methyl-functionalized amorphous SiO₂ (model of SiOCH) with 2.8 Si-CH₃/nm² and 1.4 OH/nm², reaction O-H* + Ru(dmpd)2 → O-Ru(dmpd)* + Hdmpd (Ru(dmpd)2 = bis(2,4-dimethylpentadienyl)ruthenium) at a full inhibitor layer of (dimethylamino)trimethylsilane (bound by SiMe3(NMe2) + H* → SiC3H9* + C2H7N; 0.7 per nm²), 1.45 nm² surface unit cell
functional: rev-vdW-DF2//r2SCAN+rVV10
remark: not checked against measurements; one patch of a glass that a learned potential made; the slab may have a lower form
transition-state energy (relative to the separated reactants): 1.07 eV
activation barrier (from the adsorbed state): 1.68 eV
shift of the transition-state energy by the inhibitor (inhibited less uninhibited surface, each at its best site): 0.57 eV
reaction energy (from the separated reactants to the adsorbed products): 0.41 eV
reaction energy (from the separated reactants to the separated products): 1.39 eV

isolated Y atom on substrate-free 1H-MoTe₂ single layer with a through-thickness Te divacancy, one Te atom missing from each face at the same lateral site
functional: RPBE on r2SCAN+rVV10 geometries
remark: the same calculation in r2SCAN+rVV10 missed its lab check
binding energy (at its deepest site, against the free atom, positive if bound): 3.96 eV
energy relative to the free atom (at the transition state for passing through): -3.15 eV
energy relative to an adatom on the pristine sheet (at its deepest site): -2.65 eV
energy relative to an adatom on the pristine sheet (at the transition state for passing through): -1.84 eV

the gas-phase protolysis Ru(C2H5)Cp(CO)2 + HCl → RuCpCl(CO)2 + C2H6
functional: transition-state theory with Eckart tunneling on PW6B95-D3(BJ)//ωB97X-D3(BJ)
remark: the same calculation in ωB97M-V missed its lab check on rates; one step's saddle wasn't found in DFT
log10 of the rate constant in cm³ molecule⁻¹ s⁻¹ (100 °C, high-pressure limit): -24.7
log10 of the rate constant in cm³ molecule⁻¹ s⁻¹ (200 °C, high-pressure limit): -22.3
log10 of the rate constant in cm³ molecule⁻¹ s⁻¹ (300 °C, high-pressure limit): -20.8
log10 of the rate constant in cm³ molecule⁻¹ s⁻¹ (400 °C, high-pressure limit): -19.6

W-for-Hf substitution at the (100)-plane 180° ferroelectric domain wall in o-phase (Pca2_1) Hf₀.₅Zr₀.₅O₂, with the tetragonal pattern reversed and the polar layers in register, cations ordered in planes that alternate along c, charge +2, defect at (0, 0, 0) of the non-polar parent's cell, one defect per 51 Å² of wall, wall moving with oxygen crossing the cation plane
functional: LDA on r2SCAN+rVV10 geometries
remark: not checked against measurements
barrier for the same area of wall without the defect: 0.138 eV

amorphous In-Ga oxide (In:Ga = 1:1), O atom (bonded to 2 In and 1 Ga; 2.47 Å from the defect) at interstitial H (charge -1; as H on metal; nearest metals Ga at 1.8 Å, In at 2.0 Å, In at 2.7 Å, In at 3.1 Å and In at 3.4 Å)
functional: DFT-r2SCAN
remark: such values missed their lab check; a learned potential made the glass; usually not the lowest form at this charge; includes a lasting rearrangement of the glass
quadrupole coupling C_Q of ¹⁷O: 4.77 MHz
field-gradient asymmetry η: 0.22

aqueous cleavage of the Si-O bond of Si(CH2Cl)(OH)2-OSiH3 (a cluster model of a low-k film or a silane's monolayer) by F⁻, microsolvated by 3 extra waters, 1 mol/L etchant, associative route
functional: LC-ωPBE-D3(BJ)/SMD//B3LYP-D4
remark: this method missed its lab check; the change with temperature is unreliable
log10 of the Eyring rate per bond in s⁻¹ (80 °C, 1 mol/L of etchant): 0.1

molecular N₂ trapped interstitially in an amorphous In/Ga/Zn oxide, In:Ga:Zn = 4:1:1, n-type limit with EF at the CBM, vs. N₂ gas
functional: DD-PBE0
remark: a learned potential made the glass; not checked against measurements; without dispersion
standard deviation over sites beside voids of the formation energy (charge 0): 0.33 eV

corundum (Al₂O₃), Si_O
functional: G0W0@r2SCAN + r2SCAN relaxation energies
remark: an unsure finite-size correction; the host's gap may be too narrow; not converged with the cell's size; not checked against measurements
transition level above valence band (+6/+4): 2.10 eV
transition level above valence band (+4/+3): 5.09 eV
transition level above valence band (+3/+1): 5.47 eV

beta-Si3N4 (space group P63/m), interstitial N, net spin 1 μB at charge -2 and 0 μB at charge -3, in a metastable form at charge -2
functional: HISS + one-dimensional multiphonon theory with HSE06 coupling
remark: one charge is never the lowest (negative U); an unsure charge correction; from an extrapolated curve; other routes probably dominate; such values missed their lab check badly, and real capture can be far faster
direct multiphonon capture cross-section at 300 K (hole capture at charge -3): 1.1e-18 cm²

gas-phase reaction AlI → Al + I
functional: a collision-limit estimate on PBE0-D3(BJ)
remark: not checked against measurements
log10 of an upper bound on the high-pressure rate constant in s⁻¹ (200 °C): -24.0
log10 of an upper bound on the high-pressure rate constant in s⁻¹ (300 °C): -17.2
log10 of an upper bound on the high-pressure rate constant in s⁻¹ (400 °C): -12.5

otherwise clean GaN(10-10), reaction H* + H* → H2(g) (recombinative desorption) at two bonded surface atoms (Al-H and N-H), 1.32 nm² cell
functional: r2SCAN+rVV10
Bader charge of the reacting Al atom at the transition state: 2.48 e
Bader charge of the reacting N atom at the transition state: -1.83 e

InAs (indium arsenide)
functional: DFT-HSE06
distance from In to As (the 4 nearest As): 2.65 Å
stretching force constant between In and As (the 4 nearest As): 5.3 eV/Å²

gas-phase reaction Si(CH3)2(N(CH3)2)2 + SiH(NH2)3 → SiH(CH3)2(N(CH3)2) + Si(NH2)3(N(CH3)2), second reactant: a molecular model of a hydride on nitride; surface modeled: silicon nitride
functional: PW6B95-D3(BJ)//ωB97X-D3(BJ)
remark: not checked against measurements
activation enthalpy at 298 K (from separated reactants, singlet path): 83.7 kJ/mol

gas-phase reaction Ge(OAc)2 → Ge(OAc) + OAc
functional: ωB97M(2)//PBE0-D3(BJ)
remark: not checked against measurements
bond dissociation enthalpy at 298 K: 412.1 kJ/mol

amorphous SiO₂ on an amorphous InGaZnO₄ substrate (structural model 2), Si atom (bonded to 4 O at 1.60 to 1.65 Å; 0.5 Å into the amorphous SiO2 from the interface) in a stack
functional: DFT-HSE06
remark: one small model of the interface
intrinsic-atomic-orbital (IAO) charge of Si (ground state): 1.74 e

initially bare GaAs(110), after adsorbing 3.0 Cl per nm², removal of one surface atom as GaCl3(g), 1.35 nm² cell
functional: HSE06//r2SCAN+rVV10
remark: not checked against measurements; a rebuilt layer, which a real surface needn't reach; an upper bound
removal energy (at the easiest site found, with any ligands taken from the surface): 3.44 eV